Calculated properties

We ran r2SCAN+rVV10//rev-vdW-DF2 on the reaction ZrF2* → ZrF* + F* on Al-terminated D023-ZrAl3(110) (remark: this method puts whole depositions too far uphill) and found that its ΔE_rxn (species adsorbed separately) is 0.18 eV. We ran BEEF-vdW on rev-vdW-DF2 geometries on an ordered monolayer of the phosphonic acid C12H27O3P (R-PO(OH)2 → RPO3H* + H*, R = dodecyl, H* on a surface anion) on unpassivated (010) face of β-Ga2O3 (remark: not checked against measurements; the uncoated surface has a lower, rebuilt form; a small difference, which magnifies errors; at one density or more, protons moved, so the layer isn't quite the equation's product; at one density or more, includes a rearrangement of the surface) and found that its grafting energy per additional molecule between grafting densities of 1.46 and 2.91 nm⁻² (negative = favourable) is -3.5 eV and its grafting energy per additional molecule between grafting densities of 2.91 and 4.37 nm⁻² (negative = favourable) is -2.4 eV. We ran rev-vdW-DF2 on Al(CH3)2 adsorbed on Al-terminated γ-TiAl(110) precovered with 10.2 CH3 per nm² (1.37 nm² cell) (remark: the surface itself rearranges; a bond is so stretched that an adsorbate may be little more than its pieces; the layer rearranges into a higher form than its reference, and a lower one may exist; an adsorbed state may be short-lived; the layer has a lower arrangement that the search missed; may include a further rebuilding of the surface) and found that its shortest adsorbate-surface Al-Al bond length is 2.52 angstrom, its shortest Al–Ti bond length between adsorbate and surface is 2.76 angstrom, its shortest C–Al bond length between adsorbate and surface is 2.08 angstrom, its C–H bond length in the adsorbate is 1.10 angstrom and its Al–C bond length in the adsorbate is 2.00 angstrom. We ran rev-vdW-DF2 on solid Gd(C13H28N3)3 (C13H28N3 has SMILES CC(C)N=C([N-]C(C)C)N(C(C)C)C(C)C) (molecular crystal, space group P21/c, 4 formula units per primitive cell, hypothetical packing copied from the Ce analogue) (remark: this method missed its lab check on differences between like compounds; this functional's sublimation energies depend on the pseudopotentials) and found that its sublimation energy at 0 K without ZPE is 176.0 kJ mol⁻¹, its ΔH_sub(298 K) estimated as ΔE_static − 2RT is 171.1 kJ mol⁻¹, its cohesive energy of the crystal relative to unrelaxed molecules is 190.9 kJ mol⁻¹ and its conformational energy change from the in-crystal to the relaxed gas-phase geometry is -14.9 kJ mol⁻¹. We ran RPBE//rev-vdW-DF2 on the reaction MoH2Cp2* + H* → MoHCp2* + H2* on Mo/N-terminated β-Mo2N(001) (remark: this method puts whole depositions too far uphill; an adsorbate's ring lies on the surface, and has nearly left its metal) and found that its ΔE_rxn (species adsorbed separately) is 0.60 eV. When Al(CH3)2F adsorbed on Pt(111) is calculated with detailed balance with unit sticking on rev-vdW-DF2 (remark: this method missed its lab check on binding energies; a bond is so stretched that an adsorbate may be little more than its pieces), the log10(kd/s⁻¹) for desorption at 200 °C is -5.8, the log10(kd/s⁻¹) for desorption at 300 °C is -1.7 and the log10(kd/s⁻¹) for desorption at 400 °C is 1.2. When the gas-phase dissociative electron attachment e⁻ + S(NEtMe)2 → S(NEtMe)⁻ + NEtMe is calculated with B2GP-PLYP-D3(BJ)//ωB97X-D3(BJ) (remark: not checked against measurements), the 0 K thermochemical threshold energy is 0.81 eV. We ran rev-vdW-DF2 on the Sb_Si defect 2.1 Å beneath the Sc-terminated (010) surface of ScSi (unit-cell axes c < a < b) (remark: this method missed its lab check on pure metals) and found that its E_form(Sb_Si) with respect to SbH3(g) − 3/2 H2(g) and solid Si is -0.76 eV. We ran DFT (r2SCAN) on V_OH defect (one H inside an O vacancy) in a-Al-Sn-Zn-O with Al:Sn:Zn = 1:2:4 (EF = EC, with ½O2 and ½H2 as reference states) (remark: a learned potential made the glass; not checked against measurements) and found that its SD of E_form over sites (charge state +1) is 0.20 eV. We ran r2SCAN+rVV10 on the reaction Ge-Se + NH3 → Ge-NH2 + H-Se of one molecule with one Ge-Se bond in amorphous GeSe (at one 2.4 Å bond picked as typical, with the attacked Ge bonded to 2 Se and 2 Ge, and the leaving Se to 2 Ge at an angle of 94° to the bond) (remark: a learned potential made the glass) and found that its computed Γ-point band gap of the cell before the molecule is introduced is 0.90 eV, its computed zone-centre energy gap of the cell before the neighbouring molecule reacts is 0.84 eV and its computed zone-center band gap of the reacted supercell is 0.82 eV. When CH3CH(CH3)NCCH3 adsorbed on Al/Cu-terminated θ-CuAl2(101) is calculated with RPBE//rev-vdW-DF2 (remark: the same calculation in rev-vdW-DF2 missed its lab check), the ΔEf (vs. CH4(g), NH3(g), H2(g)) is 5.39 eV. We ran HISS on oxygen vacancy near the a-La2O3/a-SiO2 interface (4.1 Å into the amorphous La2O3 from interface 1, site bonded to 4 La, EF at the VBM of amorphous La2O3, vs. O2 molecules) (remark: one site in one model; a nearby site is lower; a lower state of another sort isn't counted; a lower structure may be missing; not checked against measurements) and found that its E^f (q = +2) is -2.00 eV. We ran r2SCAN+rVV10 on a surface Ir atom (bonded to O and 9 Ir, and to Ru of the adsorbate; 1.2 Å below the adsorbate-free surface's top heavy atom) beside the adsorbed product of the step Ru(EtCp)2 → Ru(EtCp)* + EtCp* on Ir(111) slab with a p(2×2) array of O adatoms in threefold fcc positions (¼ monolayer) (surface coverage 0.98 nm⁻²) (remark: the product may have lower forms) and found that its bond distance R(Ir–O) is 2.05 angstrom, its minimum Ir–Ir bond length is 2.60 angstrom, its upper end of the Ir–Ir bond-length range is 2.83 angstrom and its Ir–Ru bond length to the adsorbate is 2.58 angstrom. When a substitutional Ag impurity at the Si site in β-SiC (3C polytype, charge +1, spin 1, about C3v symmetry, nucleus: Si with 4 C at 1.85 to 1.88 Å, 1.85 Å from the atom with the most spin, mean of 6 alike) is calculated with PBEsol on HSE06 geometries (remark: the isotropic part lacks core polarization), the A_iso(²⁹Si) is 4.83 MHz and the anisotropic ²⁹Si hyperfine constant b (A∥ = a + 2b) is -0.42 MHz. When the oxygen vacancy (V_O) close to the interface of indium-terminated InP(001) with Al2O3 (0.1 Å into the amorphous Al2O3 from interface 1, the upper cation-terminated (001) face of InP against Al2O3, total charge +2, reaction: H in the O vacancy + H on a nearby anion → the vacancy + H2) is calculated with hybrid DFT (HSE06) (remark: one path at one site in one model; the reactants have a lower arrangement; not checked against measurements), the activation energy of the forward reaction is 2.42 eV and the EFS − EIS is 1.60 eV. When interstitial Ir in monoclinic HfO2 (space group P21/c) (charge 0, spin 1/2, about C1 symmetry, nucleus: O with 4 Hf at 2.06 to 2.38 Å, 2.54 Å from the atom with the most spin) is calculated with PBEsol on HSE06 geometries (remark: this charge is never the stable one), the isotropic ¹⁷O hyperfine constant A_iso is -6.62 MHz, the anisotropic ¹⁷O hyperfine coupling constant b (A∥ = a + 2b) is -2.39 MHz, the ¹⁷O quadrupole coupling constant is -1.03 MHz and the local spin population from Voronoi analysis is 0.016 electrons.